GGA-PBEsol predicts that tetragonal AuGa$_3$Sc$_4$ [No. 123] has a C33 of 106.8 GPa, a C44 of 64.93 GPa, an isotropic Poisson ratio (VRH) of 0.342, a longitudinal sound speed in the polycrystalline material of 4.539 km s⁻¹, a transverse elastic wave velocity in the polycrystal of 2.227 km s⁻¹ and a Debye temperature from elastic wave velocities of 281.4 K. WC predicts that Cs2SeCl4Br2 [I4/mmm] has a C33 of 18.86 GPa, a C44 of 9.16 GPa, an isotropic Poisson ratio (VRH) of 0.243, a longitudinal sound speed in the polycrystalline material of 2.470 km s⁻¹, a transverse elastic wave velocity in the polycrystal of 1.439 km s⁻¹ and a Debye temperature from elastic wave velocities of 151.2 K. GGA-PBEsol predicts that tetragonal AgNi$_3$Ru$_2$ [No. 123] has a C33 of 288.5 GPa, a C44 of 125.3 GPa, an isotropic Poisson ratio (VRH) of 0.304, a longitudinal sound speed in the polycrystalline material of 5.800 km s⁻¹, a transverse elastic wave velocity in the polycrystal of 3.076 km s⁻¹ and a Debye temperature from elastic wave velocities of 441.9 K. HSE06 hybrid DFT gives tetragonal HfPd$_2$Pt [No. 123] a C33 of 317.5 GPa, a C44 of 121.0 GPa, an isotropic Poisson ratio (VRH) of 0.287, a longitudinal sound speed in the polycrystalline material of 4.776 km s⁻¹, a transverse elastic wave velocity in the polycrystal of 2.611 km s⁻¹ and a Debye temperature from elastic wave velocities of 345.0 K. GGA-PBEsol predicts that rhombohedral BiCl$_6$LiNa$_2$ [No. 146] has a C33 of 32.65 GPa, a C44 of 8.82 GPa, an isotropic Poisson ratio (VRH) of 0.341, a longitudinal sound speed in the polycrystalline material of 3.313 km s⁻¹, a transverse elastic wave velocity in the polycrystal of 1.629 km s⁻¹ and a Debye temperature from elastic wave velocities of 186.7 K. GGA-PBEsol predicts that hexagonal Al$_2$PtTi$_6$ [No. 189] has a C33 of 200.1 GPa, a C44 of 67.51 GPa, an isotropic Poisson ratio (VRH) of 0.300, a longitudinal sound speed in the polycrystalline material of 5.957 km s⁻¹, a transverse elastic wave velocity in the polycrystal of 3.183 km s⁻¹ and a Debye temperature from elastic wave velocities of 416.5 K. GGA-PBEsol predicts that tetragonal Al$_3$RhRu$_4$Ti$_2$ [No. 99] has a C33 of 383.0 GPa, a C44 of 96.94 GPa, an isotropic Poisson ratio (VRH) of 0.285, a longitudinal sound speed in the polycrystalline material of 6.680 km s⁻¹, a transverse elastic wave velocity in the polycrystal of 3.663 km s⁻¹ and a Debye temperature from elastic wave velocities of 509.4 K. GGA-PBEsol gives tetragonal AlHf$_4$Ni [No. 97] a C33 of 164.3 GPa, a C44 of 18.79 GPa, an isotropic Poisson ratio (VRH) of 0.413, a longitudinal sound speed in the polycrystalline material of 3.642 km s⁻¹, a transverse elastic wave velocity in the polycrystal of 1.403 km s⁻¹ and a Debye temperature from elastic wave velocities of 179.4 K. GGA-PBEsol predicts that tetragonal AlCuGa$_4$Te$_8$ [No. 111] has a C33 of 53.23 GPa, a C44 of 26.41 GPa, an isotropic Poisson ratio (VRH) of 0.257, a longitudinal sound speed in the polycrystalline material of 3.373 km s⁻¹, a transverse elastic wave velocity in the polycrystal of 1.930 km s⁻¹ and a Debye temperature from elastic wave velocities of 207.0 K. GGA-PBEsol predicts that tetragonal HgNiSi$_2$Y [No. 119] has a C33 of 211.3 GPa, a C44 of 63.95 GPa, an isotropic Poisson ratio (VRH) of 0.304, a longitudinal sound speed in the polycrystalline material of 4.944 km s⁻¹, a transverse elastic wave velocity in the polycrystal of 2.622 km s⁻¹ and a Debye temperature from elastic wave velocities of 339.9 K. DFT-LDA gives tetragonal Rb$_4$SeTe [No. 123] a C33 of 26.67 GPa, a C44 of 6.05 GPa, an isotropic Poisson ratio (VRH) of 0.326, a longitudinal sound speed in the polycrystalline material of 2.671 km s⁻¹, a transverse elastic wave velocity in the polycrystal of 1.358 km s⁻¹ and a Debye temperature from elastic wave velocities of 129.2 K. HSE06 hybrid DFT gives tetragonal NiW$_2$ [No. 140] a C33 of 514.7 GPa, a C44 of 177.5 GPa, an isotropic Poisson ratio (VRH) of 0.295, a longitudinal sound speed in the polycrystalline material of 5.542 km s⁻¹, a transverse elastic wave velocity in the polycrystal of 2.990 km s⁻¹ and a Debye temperature from elastic wave velocities of 413.1 K. GGA-PBEsol gives tetragonal GeMg$_2$P$_4$Si [No. 82] a C33 of 77.94 GPa, a C44 of 46.87 GPa, a largest normal-mode wavenumber at the simulation cell's Brillouin-zone center of 468.6 cm-1, an isotropic Poisson ratio (VRH) of 0.311, a longitudinal sound speed in the polycrystalline material of 6.517 km s⁻¹ and a transverse elastic wave velocity in the polycrystal of 3.411 km s⁻¹. DFT-LDA gives wurtzite ZnSe [P63mc] a C33 of 135.9 GPa, a C44 of 24.98 GPa, an isotropic Poisson ratio (VRH) of 0.315, a longitudinal sound speed in the polycrystalline material of 4.494 km s⁻¹, a transverse elastic wave velocity in the polycrystal of 2.336 km s⁻¹ and a Debye temperature from elastic wave velocities of 278.9 K. Measurements on ZnSe (F-43m) find a Poisson's ratio of 0.29, a longitudinal speed of sound of 4.58 km/s and a transverse speed of sound of 2.46 km/s. Measurements on ZnSe (cubic, F-43m) find a Debye temperature of 270 K (single crystal). GGA-PBEsol gives tetragonal Ag$_2$AlPd$_2$ [No. 139] a C33 of 177.2 GPa, a C44 of 71.99 GPa, an isotropic Poisson ratio (VRH) of 0.345, a longitudinal sound speed in the polycrystalline material of 4.643 km s⁻¹, a transverse elastic wave velocity in the polycrystal of 2.256 km s⁻¹ and a Debye temperature from elastic wave velocities of 305.1 K. GGA-PBEsol predicts that trigonal Ge$_2$SeSn$_4$Te$_5$ [No. 156] has a C33 of 55.59 GPa, a C44 of 36.71 GPa, an isotropic Poisson ratio (VRH) of 0.236, a longitudinal sound speed in the polycrystalline material of 3.507 km s⁻¹, a transverse elastic wave velocity in the polycrystal of 2.063 km s⁻¹ and a Debye temperature from elastic wave velocities of 222.6 K. GGA-PBEsol gives rhombohedral BCd$_2$Cl$_2$CsO$_3$ [No. 155] a C33 of 20.71 GPa, a C44 of 4.10 GPa, a largest normal-mode wavenumber at the simulation cell's Brillouin-zone center of 1221 cm-1, an isotropic Poisson ratio (VRH) of 0.350, a longitudinal sound speed in the polycrystalline material of 3.210 km s⁻¹ and a transverse elastic wave velocity in the polycrystal of 1.540 km s⁻¹. HSE12 gives trigonal CPb$_4$Si$_3$ [No. 156] a C33 of 134.9 GPa, a C44 of 28.20 GPa, an isotropic Poisson ratio (VRH) of 0.248, a longitudinal sound speed in the polycrystalline material of 3.782 km s⁻¹, a transverse elastic wave velocity in the polycrystal of 2.189 km s⁻¹ and a Debye temperature from elastic wave velocities of 242.7 K. HSE06 hybrid DFT gives trigonal AgAlNiZr [No. 164] a C33 of 227.2 GPa, a C44 of 59.96 GPa, an isotropic Poisson ratio (VRH) of 0.295, a longitudinal sound speed in the polycrystalline material of 5.509 km s⁻¹, a transverse elastic wave velocity in the polycrystal of 2.973 km s⁻¹ and a Debye temperature from elastic wave velocities of 388.0 K. GGA-PBEsol gives Zr2PdAl3 [R-3m] a C33 of 245.1 GPa, a C44 of 68.68 GPa, a polarization-averaged intraband plasma energy of 3.099 eV, a basal-plane Drude plasma energy ħω_p of 2.813 eV, a free-carrier plasma energy in the c direction of 3.604 eV and a ⟨ρλ⟩ (orientational average) of 16.36 10⁻¹⁶ Ω m². GGA-PBEsol gives tetragonal Mo$_2$NbW$_5$ [No. 139] a C33 of 508.8 GPa, a C44 of 118.7 GPa, an isotropic Poisson ratio (VRH) of 0.301, a longitudinal sound speed in the polycrystalline material of 5.470 km s⁻¹, a transverse elastic wave velocity in the polycrystal of 2.918 km s⁻¹ and a Debye temperature from elastic wave velocities of 386.9 K. rVV10 predicts that rhombohedral MoS$_4$Zr [No. 160] has a C33 of 51.00 GPa, a C44 of 9.84 GPa and an isotropic Poisson ratio (VRH) of 0.294. HSE06 hybrid DFT gives hexagonal B$_4$CaV [No. 191] a C33 of 389.7 GPa, a C44 of 168.9 GPa, an isotropic Poisson ratio (VRH) of 0.126, a longitudinal sound speed in the polycrystalline material of 10.76 km s⁻¹, a transverse elastic wave velocity in the polycrystal of 7.036 km s⁻¹ and a Debye temperature from elastic wave velocities of 1083 K. GGA-PBEsol gives rhombohedral CsI$_6$LaNa$_2$ [No. 146] a C33 of 15.86 GPa, a C44 of 4.18 GPa, an isotropic Poisson ratio (VRH) of 0.352, a longitudinal sound speed in the polycrystalline material of 1.962 km s⁻¹, a transverse elastic wave velocity in the polycrystal of 0.938 km s⁻¹ and a Debye temperature from elastic wave velocities of 89.09 K. HSE06 hybrid DFT gives hexagonal Cu$_3$Ir$_2$Pt [No. 187] a C33 of 338.8 GPa, a C44 of 49.12 GPa, an isotropic Poisson ratio (VRH) of 0.337, a longitudinal sound speed in the polycrystalline material of 4.659 km s⁻¹, a transverse elastic wave velocity in the polycrystal of 2.312 km s⁻¹ and a Debye temperature from elastic wave velocities of 325.2 K. GGA-PBEsol predicts that hexagonal Be$_5$Sc [No. 191] has a C33 of 276.1 GPa, a C44 of 134.9 GPa, an isotropic Poisson ratio (VRH) of 0.139, a longitudinal sound speed in the polycrystalline material of 10.19 km s⁻¹, a transverse elastic wave velocity in the polycrystal of 6.597 km s⁻¹ and a Debye temperature from elastic wave velocities of 992.0 K. HSE06 hybrid DFT predicts that hexagonal Ge$_2$SiTi$_3$W$_3$ [No. 189] has a C33 of 307.6 GPa, a C44 of 96.73 GPa, a largest normal-mode wavenumber at the simulation cell's Brillouin-zone center of 478.6 cm-1, an isotropic Poisson ratio (VRH) of 0.299, a longitudinal sound speed in the polycrystalline material of 5.620 km s⁻¹ and a transverse elastic wave velocity in the polycrystal of 3.010 km s⁻¹. GGA-PBEsol predicts that rhombohedral GeSeSnTe [No. 160] has a C33 of 54.64 GPa, a C44 of 39.41 GPa, an isotropic Poisson ratio (VRH) of 0.227, a longitudinal sound speed in the polycrystalline material of 3.646 km s⁻¹, a transverse elastic wave velocity in the polycrystal of 2.167 km s⁻¹ and a Debye temperature from elastic wave velocities of 239.9 K. HSE06 hybrid DFT gives tetragonal BaInMgSn$_2$ [No. 119] a C33 of 60.01 GPa, a C44 of 9.23 GPa, an isotropic Poisson ratio (VRH) of 0.344, a longitudinal sound speed in the polycrystalline material of 3.176 km s⁻¹, a transverse elastic wave velocity in the polycrystal of 1.551 km s⁻¹ and a Debye temperature from elastic wave velocities of 166.4 K. GGA-PBEsol gives tetragonal CuNa$_2$O$_2$Rb [No. 139] a C33 of 49.93 GPa, a C44 of 1.24 GPa and an isotropic Poisson ratio (VRH) of 0.407. HISS gives trigonal CaF$_6$NaY [No. 143] a C33 of 161.6 GPa, a C44 of 51.50 GPa, an isotropic Poisson ratio (VRH) of 0.264, a longitudinal sound speed in the polycrystalline material of 6.135 km s⁻¹, a transverse elastic wave velocity in the polycrystal of 3.476 km s⁻¹ and a Debye temperature from elastic wave velocities of 500.3 K. GGA-PBEsol gives tetragonal MoNb$_2$RhRu$_4$ [No. 123] a C33 of 397.9 GPa, a C44 of 151.1 GPa, an isotropic Poisson ratio (VRH) of 0.314, a longitudinal sound speed in the polycrystalline material of 6.270 km s⁻¹, a transverse elastic wave velocity in the polycrystal of 3.267 km s⁻¹ and a Debye temperature from elastic wave velocities of 445.6 K.